Simulation summary

Calculations on titanium monosilicide in Cmcm with HSE06 yield a DOS near E_F (about ±0.2 eV) of 0.224 states/eV per atom and an avg. Fermi velocity v_F of 4.486 10⁵ m/s.
Calculations on Ir2CuAl6 in P-3m1 with r2SCAN+SOC yield a V/N of 16 Å³ per atom.